Crystal	Symmetry	System	Method	Result	experimental value
tetragonal RbCuC2	P4/mmm, no. 123	-	r²SCAN+rVV10	shear modulus 16 GPa; Young's modulus 42 GPa	-
tetragonal Ni2CuZn	P4/mmm, no. 123	-	r2SCAN	shear modulus 67 GPa; Young's modulus 178 GPa	-
Li2HfMoO4	I-4m2	-	r2SCAN	shear modulus 83 GPa; Young's modulus 213 GPa	-
orthorhombic LiAg2VO4	Pmn21, no. 31	-	r²SCAN+rVV10	shear modulus 10 GPa; Young's modulus 28 GPa	-
monoclinic CsAgCd2I6	P21, no. 4	-	r²SCAN+rVV10	shear modulus 4 GPa; Young's modulus 11 GPa	-
HfRuP	P-62m	-	r2SCAN	shear modulus 100.1 GPa; Young's modulus 263 GPa	-
orthorhombic NaBC5	Imm2, no. 44	-	r2SCAN	shear modulus 83 GPa; Young's modulus 204 GPa	-
hexagonal MgFeNi2B2	P62, no. 171	-	r2SCAN	shear modulus 89 GPa; Young's modulus 231 GPa	-
tetragonal LaPdSb2	P4/nmm, no. 129	-	r2SCAN	shear modulus 28 GPa; Young's modulus 75 GPa	-
trigonal ReMn3H2	P-3m1, no. 164	-	PBE	shear modulus 177 GPa; Young's modulus 437 GPa	-
tetragonal ThOs2Si2	I4/mmm, no. 139	no spin	r2SCAN	shear modulus 104 GPa; Young's modulus 265 GPa	-
triclinic CsAg3Te2	P-1, no. 2	no spin	r²SCAN+rVV10	shear modulus 12.2 GPa; Young's modulus 32.3 GPa	-
cubic titanium monoxide (TiO)	Pm-3m, no. 221	-	PBE	shear modulus 47 GPa; Young's modulus 131 GPa	-
hexagonal InAlO3	P63/mmc, no. 194	-	PBE	shear modulus 88 GPa; Young's modulus 227 GPa	-
trigonal Tl3LuV2O8	P-3m1, no. 164	-	r²SCAN+rVV10	shear modulus 24 GPa; Young's modulus 64 GPa	-
MgFeGe	P4/nmm	-	r2SCAN	shear modulus 46 GPa; Young's modulus 117 GPa	-
tetragonal MnPt5As	P4/mmm, no. 123	-	r2SCAN	shear modulus 73 GPa; Young's modulus 196 GPa	-
orthorhombic Ti2NiCu	Pmmn, no. 59	-	PBE	shear modulus 26 GPa; Young's modulus 73 GPa	Ti2NiCu (amorphous): Young's modulus 93 GPa (bulk metallic glass)
Lu3In	Pm-3m	-	r2SCAN	shear modulus 35 GPa; Young's modulus 88 GPa	-
orthorhombic BaNiTiSeS2	Cmcm, no. 63	no spin	r2SCAN	shear modulus 28.7 GPa; Young's modulus 75.6 GPa	-
rhombohedral LaZrSe2	R-3m, no. 166	-	r2SCAN	shear modulus 37 GPa; Young's modulus 97 GPa	-
tetragonal Th2Bi	P4/nmm, no. 129	-	r²SCAN+rVV10	shear modulus 22 GPa; Young's modulus 61 GPa	-
rhombohedral ZrCo2B	R-3m, no. 166	-	PBE	shear modulus 40 GPa; Young's modulus 111 GPa	-
orthorhombic Li2PtO2	Immm, no. 71	no spin	r2SCAN	shear modulus 48 GPa; Young's modulus 124 GPa	-
triclinic NbXeBr5	P-1, no. 2	-	r²SCAN+rVV10	shear modulus 4 GPa	-
cubic Nb4ReRu3	Im-3m, no. 229	-	PBE	shear modulus 52.6 GPa; Young's modulus 147 GPa	-
tetragonal LiGdCl4	I41/a, no. 88	-	r2SCAN	shear modulus 13 GPa; Young's modulus 35 GPa	-
cubic Be3SiB2	Pn-3m, no. 224	-	PBE	shear modulus 174 GPa; Young's modulus 385 GPa	-
monoclinic NaBSe2	C2/m, no. 12	-	r2SCAN	shear modulus 5.8 GPa	-
WRh	Pmma	-	r2SCAN	shear modulus 151 GPa; Young's modulus 390 GPa	-
cubic Pb2GaTaO6	Fm-3m, no. 225	no spin	r2SCAN	shear modulus 89 GPa; Young's modulus 231 GPa	-
tetragonal ScTiAl4Si2	P-4m2, no. 115	no spin	PBE	shear modulus 87 GPa; Young's modulus 204 GPa	-